| Formula | Space group | Case | Functional | Remark | Base-10 logarithm of the number of vacancies per host atom needed to bind half of the nitrogen atoms at 100 °C | Base-10 logarithm of the number of vacancies per host atom needed to bind half of the nitrogen atoms at 400 °C | Base-10 logarithm of the number of vacancies per host atom needed to bind half of the nitrogen atoms at 800 °C |
|---|---|---|---|---|---|---|---|
| Ti2AlC | P63/mmc, hexagonal | V_Al–N complex | RPBE on rescaled r²SCAN geometries | not checked against measurements | -3.7 | -2.6 | -2.2 |
| CoSi | P213, cubic | V_Co–N complex | r²SCAN+rVV10 on rescaled r²SCAN geometries | not checked against measurements | -11.2 | -6.4 | -4.2 |